DFT results

## PtGe3O8 (space group C2/m)
DFT (r2SCAN) results
crystal density: 7.71 g/cm3
energy relative to competing phases: 7 meV per atom
energy of cohesion: 4.85 eV/atom

## AuTi15O32 (space group P-1)
r2SCANh results
crystal density: 4.74 g/cm3
energy relative to competing phases: 48 meV per atom

## HfRu(CN)6 (space group Fm-3m)
DFT (r2SCAN) results
crystal density: 2.40 g/cm3
energy relative to competing phases: 154 meV per atom
energy of cohesion: 6.39 eV/atom

## V3Mo2B12 (vanadium molybdenum boride) (space group P6/mmm)
DFT (r2SCAN) results
crystal density: 5.79 g/cm3
energy of cohesion: 6.35 eV/atom
density of states at the Fermi level: 0.312 per eV per atom

## Hf2Au2N (hafnium gold nitride) (space group P-3m1)
DFT (r2SCAN) results
crystal density: 15.42 g/cm3
energy of cohesion: 5.84 eV/atom
density of states at the Fermi level: 0.68 per eV per atom

## NaLa2Lu3 intermetallic (space group P-3m1)
DFT (PBEsol) results
crystal density: 7.42 g/cm3
energy relative to competing phases: 75 meV per atom
density of states at the Fermi level: 1.16 per eV per atom

## ThNiGe2 (thorium nickel germanide) (space group Cmcm)
DFT (r2SCAN) results
crystal density: 9.71 g/cm3
energy relative to competing phases: -42 meV per atom
energy of cohesion: 5.34 eV/atom
density of states at the Fermi level: 0.31 per eV per atom

## Mo2NiRu (space group I4/mmm)
DFT (r2SCAN) results
crystal density: 10.63 g/cm3
energy relative to competing phases: 45 meV per atom
energy of cohesion: 5.54 eV/atom
density of states at the Fermi level: 0.49 per eV per atom

## γ′-V2O5
r2SCAN+U results
crystal density: 3.13 g/cm3
energy relative to competing phases: 16 meV per atom
experiment: V2O5 (rhombic, Pmmn): density 3.357 g/cm³ (291 K)

## HgCd4S5 (mercury cadmium sulfide) (space group R3m)
r2SCAN+rVV10 results
crystal density: 5.35 g/cm3
energy relative to competing phases: 12 meV per atom
energy of cohesion: 2.81 eV/atom
experiment: HgCd4S5 (phase not stated): density 5.492 g/cm³ (orthorhombic, calculated from X-ray cell)

## GeSi4C5 (space group I-4)
DFT (r2SCAN) results
crystal density: 3.83 g/cm3
energy relative to competing phases: 75 meV per atom
energy of cohesion: 6.23 eV/atom

## CO2TeF6 (space group P2/m)
r2SCAN+rVV10 results
crystal density: 3.42 g/cm3
energy relative to competing phases: 8 meV per atom

## Sr3GeI2 (space group C2/m)
DFT (r2SCAN) results
crystal density: 4.19 g/cm3
energy relative to competing phases: -8 meV per atom
energy of cohesion: 3.32 eV/atom

## Ti2Mo2Al intermetallic (space group R-3m)
DFT (r2SCAN) results
crystal density: 6.61 g/cm3
energy of cohesion: 5.02 eV/atom
density of states at the Fermi level: 0.937 per eV per atom

## HfMn2 intermetallic (space group P63/mmc)
DFT (r2SCAN) results
crystal density: 10.08 g/cm3
energy relative to competing phases: -76 meV per atom
energy of cohesion: 4.46 eV/atom
density of states at the Fermi level: 0.49 per eV per atom

## Tb4MgNi intermetallic (space group F-43m)
DFT (r2SCAN) results
crystal density: 7.57 g/cm3
energy relative to competing phases: -13 meV per atom
density of states at the Fermi level: 0.99 per eV per atom

## La2SnSe (lanthanum tin selenide) (space group R-3m)
DFT (r2SCAN) results
crystal density: 6.07 g/cm3
energy relative to competing phases: 33 meV per atom
energy of cohesion: 4.98 eV/atom
density of states at the Fermi level: 0.27 per eV per atom

## Ni2Y3C4I (space group Amm2)
DFT (r2SCAN) results
crystal density: 5.88 g/cm3
energy relative to competing phases: 107 meV per atom
energy of cohesion: 5.86 eV/atom
density of states at the Fermi level: 0.45 per eV per atom

## SnSiO4 (space group I41md)
DFT (r2SCAN) results
crystal density: 5.87 g/cm3
energy relative to competing phases: 210 meV per atom
energy of cohesion: 5.45 eV/atom

## SrLa2W2ReN9 (space group P-1)
DFT (r2SCAN) results
crystal density: 6.53 g/cm3
energy relative to competing phases: 30 meV per atom

## α-Al2O3
DFT (r2SCAN) results
crystal density: 3.99 g/cm3
energy of cohesion: 6.45 eV/atom
experiment: density 4 g/cm³ (corundum, 298 K), cohesive energy 6.342 eV per atom (hexagonal, 0 K)

## Cu2WO4 (space group I41/amd)
r2SCAN+U+rVV10 results
crystal density: 6.34 g/cm3
energy relative to competing phases: 159 meV per atom

## Bi11Ni7CoZrEr10 (space group P1)
r2SCAN+rVV10 results
crystal density: 10.87 g/cm3
energy relative to competing phases: 33 meV per atom
density of states at the Fermi level: 0.08 per eV per atom

## HgInAs2 (mercury indium arsenide) (space group P-4m2)
r2SCAN+rVV10 results
crystal density: 6.96 g/cm3
energy relative to competing phases: 184 meV per atom
energy of cohesion: 2.37 eV/atom
density of states at the Fermi level: 0.44 per eV per atom

## TiTaIr2 intermetallic (space group P4/mmm)
DFT (r2SCAN) results
crystal density: 16.51 g/cm3
energy relative to competing phases: 60 meV per atom
energy of cohesion: 7.48 eV/atom
density of states at the Fermi level: 0.75 per eV per atom

## BaY2O4 (barium yttrium oxide) (space group Pmmn)
r2SCAN+rVV10 results
crystal density: 4.99 g/cm3
energy relative to competing phases: 95 meV per atom
energy of cohesion: 6.74 eV/atom

## Hg4Hf5N4 (mercury hafnium nitride) (space group P63/mmc)
DFT (r2SCAN) results
crystal density: 14.42 g/cm3
energy relative to competing phases: 54 meV per atom
energy of cohesion: 5.22 eV/atom
density of states at the Fermi level: 0.28 per eV per atom

## Fe3Ga2 intermetallic (space group C2/m)
DFT (r2SCAN) results
crystal density: 7.45 g/cm3
energy relative to competing phases: 49 meV per atom
energy of cohesion: 4.01 eV/atom
density of states at the Fermi level: 0.42 per eV per atom

## Li3GeSe3 (space group R-3)
r2SCAN+rVV10 results
crystal density: 3.21 g/cm3
energy relative to competing phases: 97 meV per atom
energy of cohesion: 3.38 eV/atom

## Zn2As2O7 (space group C2/c)
DFT (r2SCAN) results
crystal density: 4.79 g/cm3
energy relative to competing phases: 1 meV per atom
energy of cohesion: 4.08 eV/atom

## LiLa7Ta7IO32 (space group P1)
r2SCANh results
crystal density: 7.38 g/cm3
energy relative to competing phases: 15 meV per atom

## WAlCsSi2N5 (space group P1)
r2SCAN+rVV10 results
crystal density: 3.65 g/cm3
energy relative to competing phases: 50 meV per atom
energy of cohesion: 5.76 eV/atom
density of states at the Fermi level: 0.16 per eV per atom